Task: estimate the r2SCAN meta-GGA result for the 10 non-hydroxyl O atoms (those within 4 Å of the defect) at interstitial H (charge -1; as a hydroxyl; nearest metals Zn at 2.5 Å, In at 2.7 Å, Zn at 2.7 Å, Ga at 3.0 Å and Zn at 3.2 Å) in amorphous InGaZnO<sub>4</sub> with a low mass density of 5.24 g cm⁻³ (remark: not checked against measurements; a learned potential made the glass; metals trap two of the electrons, and in HSE06 such forms are almost never as stable as charge +1; includes a lasting rearrangement of the glass; without the cell's charged background, about 0.2 eV higher per unit of positive charge).
Answer: average initial-state O 1s core-level binding energy shift relative to the same atoms in the defect-free structure -0.14 eV